Calculated properties

Q: What does HSE06 give for polar orthorhombic (Pca21) HfO2 with Al on 12.5% of the cation sites, Ge on 6.25% of the cation sites and compensating vacancies on 3.12% of the O sites (stress-free, one quasi-random Hf26Al4Ge2O62 cell) (remark: not checked against measurements; the polar phase is strongly distorted)?
A: The calculated band gap (counting any defect levels) is 5.49 eV.

Q: What does rev-vdW-DF2 give for Ru(0001) with adsorbed Ru(C2H5)F4?
A: The C-C bond length within the adsorbate is 1.52 Å and the longest Ru-F bond length within the adsorbate is 2.30 Å.

Task: estimate the PBEsol result for the alternating A- and B-type close-packed steps on the (0001) surface of titanium (Ti) (space group P63/mmc) (stepped (01-19) face without reconstruction, monolayer steps, 11.3 Å terrace width, two alternating step edges averaged).
Answer: lowering of the step energy by relaxation (per period) 59 meV, number of missing neighbours per period (within 3.41 Å, beyond the terraces') 2, step period 2.90 Å and step height 2.30 Å

Task: estimate the r2SCAN+rVV10 result for S_Pt defect in a free-standing 1T-PtS2 monolayer (remark: such values missed their lab check).
Answer: transition level above valence band (+2/+1) -0.70 eV, transition level below conduction band (+2/+1) 2.76 eV, transition level relative to the vacuum level (+2/+1) -7.38 eV, transition level above valence band (+1/0) 0.50 eV, transition level below conduction band (+1/0) 1.56 eV and transition level relative to the vacuum level (+1/0) -6.18 eV

Q: What does r2SCAN give for a P_Ge-F_i pair in zinc-blende Si0.5Ge0.5 (ordered alloy, q = 0) (remark: such values missed their lab check; one k-point can split like atoms by about 0.3 eV)?
A: The initial-state Ge 2p binding-energy shift from the perfect crystal (mean over 3 atoms 2.5 Å from the defect's centre) is -0.19 eV, the initial-state Ge 2p binding-energy shift from the perfect crystal (one atom 4.5 Å from the defect's centre) is 0.09 eV, the initial-state Ge 2p binding-energy shift from the perfect crystal (mean over 3 atoms 4.7 Å from the defect's centre) is -0.11 eV and the initial-state Ge 2p binding-energy shift from the perfect crystal (one atom 6.1 Å from the defect's centre) is -0.14 eV.

Q: What does HSE06 give for the H_O defect in tetragonal tin monoxide?
A: The distance from the H atom to its nearest neighbour, Sn (charge +1) is 2.22 Å and the displacement of the H atom from the lattice site (charge +1) is 0.08 Å.

Task: estimate the HSE06 on r2SCAN geometries result for an O atom (bonded to 1 In, 1 Ga and 1 Zn at 1.87 to 2.10 Å) in reduced-density amorphous InGaZnO4 (ρ = 4.75 g cm⁻³) (defect-free, melt-quenched sample 7) (remark: such values missed their lab check; a learned potential made the glass).
Answer: quadrupole coupling C_Q of ¹⁷O 5.12 MHz

Q: What does RPBE//rev-vdW-DF2 give for the loss of one F atom from adsorbed OC(O)CC(O)CF2O to the Cu(111) surface, leaving OC(O)CC(O)CFO* and F* (remark: not checked against measurements)?
A: The reaction energy (each species adsorbed separately) is -1.02 eV.

Task: estimate the optB88-vdW//rev-vdW-DF2 result for the reaction Ni(tmeda)(C2H4)Cl* → Ni(tmeda)Cl* + C2H4* on Al/Ni-terminated NiAl(110) (tmeda: tetramethylethylenediamine) (remark: this method puts whole depositions too far uphill; a bond is so stretched that an adsorbate may be little more than its pieces).
Answer: reaction energy (each species adsorbed separately) -0.28 eV

Task: estimate the ωB97X-D3(BJ) result for the post-reaction complex of the ligand exchange TiBr4 + AlCl3 → TiBr3Cl + AlBrCl2 in the gas phase (spin singlet).
Answer: Al-Br distance (bond that the reaction forms) 2.24 Å and Al-Br Mayer bond order (bond that the reaction forms) 1.23

Q: What does transition-state theory on rev-vdW-DF2//r2SCAN+rVV10 give for the reaction O-[C3H9Si]* + Ru(EtCp)2 → O-Ru(EtCp)* + [C3H9Si]EtCp (Ru(EtCp)2 = bis(ethylcyclopentadienyl)ruthenium) at a full inhibitor layer of (dimethylamino)trimethylsilane (bound by SiMe3(NMe2) + H* → SiC3H9* + C2H7N; 3.4 per nm²), less one molecule per cell, on amorphous TiO2 with 4.1 OH per nm² (1.46 nm² cell, gas at 10 Pa) (remark: not checked against measurements; one patch of a glass that a learned potential made; with estimated vibrations)?
A: The log10 of the rate constant of the reaction from the adsorbed state in s⁻¹ (250 °C) is -27.1.

Q: What does RPBE give for an isolated Mo adatom at the B-type step (triangular microfacet) on Pt(111) (remark: the same calculation in r2SCAN+rVV10 missed its lab check on metal adatoms; the adatom is metastable, as it's lower once it enters or rearranges the surface; the program warned about an electronic state)?
A: The adsorption energy at the step's foot, from the free atom (negative if bound) is -5.012 eV.

Q: What does r2SCAN ΔSCF give for the Se_O defect in baddeleyite (zirconium dioxide) (charge 0, on the O site with 3 Zr at 2.05 to 2.16 Å, atom: O with 4 Zr at 2.08 to 2.28 Å, 4.4 Å from the defect) (remark: such values missed their lab check)?
A: The core-level O 1s binding-energy shift (relative to the same site in the perfect crystal) is 0.31 eV, the core-level O 1s binding-energy shift (relative to the mean over O's sites in the perfect crystal) is 0.53 eV, the initial-state part of the O 1s shift (relative to the same site in the perfect crystal) is 0.28 eV and the final-state (screening) part of the O 1s shift (relative to the same site in the perfect crystal) is 0.03 eV.

Q: What does HSE06 give for C on O's site in beta-Ga2O3 (space group C2/m) (threefold (two tetrahedral Ga neighbors) O site, neutral, C relaxed off the site)?
A: The distance from C to O (the nearest O among the neighbors of C and of its starting site) is 1.58 Å, the stretching force constant between C and O (the nearest O among the neighbors of C and of its starting site) is 7.1 eV/Å², the distance from C to Ga (the 2 nearest Ga among the neighbors of C and of its starting site) is 1.94 Å, the stretching force constant between C and Ga (the 2 nearest Ga among the neighbors of C and of its starting site) is 12.6 eV/Å², the distance from C to Ga (the 3rd nearest Ga among the neighbors of C and of its starting site) is 1.98 Å and the stretching force constant between C and Ga (the 3rd nearest Ga among the neighbors of C and of its starting site) is 11.2 eV/Å².

Task: estimate the r2SCAN+rVV10 result for tBuOH adsorbed on bare Rh(111) (coverage 1.01 per nm², intact).
Answer: deformation energy of the surface 0.04 eV, deformation energy of the adsorbate 0.05 eV, interaction energy of the deformed adsorbate and surface -1.14 eV and nonlocal dispersion term of the adsorption energy -0.46 eV

Q: What does HISS give for the Y_Hf defect in monoclinic hafnia (space group P21/c) (overall spin moment 1 μB when the defect charge is 0, 0 μB when it is -1) (remark: the same atoms are lower as another defect; the host itself traps this carrier about as well; this method missed its lab check)?
A: The transition level above valence band (0/-1) is 1.01 eV and the transition level below conduction band (0/-1) is 5.56 eV.